Formula  Space group  System  Theory  Remark  Result
TaW2N3  R32  -  WC  doubtful: it includes the strain energy of another functional's geometry  energy relative to the composition-weighted average of WN and TaN in their P-6m2 forms -4.964 meV atom⁻¹
GeSi3  R-3  -  GFN1-xTB (tight binding)  -  density of states N(E) averaged over approximately EF ± 0.2 eV 0.140 states/eV per atom
Rb2TaMnF6  Fm-3m  -  HSE06  -  computed energy band gap 0.89 eV
NbCo5  F-43m  at a pressure of 6 GPa  r²SCAN+rVV10  -  average volume per atom 11.6 A^3/atom
In5P3Sb2  R3m  -  PBEsol  without LO-TO splitting  highest Γ-point phonon frequency 307 1/cm
HfSn2O6  P-31m  [0001] axis strained uniaxially by +1.2%  PBEsol  -  strain energy per atom 0.809 meV atom⁻¹; uniaxial stress (tension positive) 1.799 GPa
LiSn2I5  C2  +2% uniaxial strain along [100], other dimensions held  PBEsol  without LO-TO splitting  highest Γ-point phonon frequency 216 1/cm
Rh2CuAl  P4/mmm  -  r²SCAN+rVV10  -  in-plane ρλ product 8.611 10⁻¹⁶ Ω m²; ρ0 × λ (∥ c) 7.035 10⁻¹⁶ Ω m²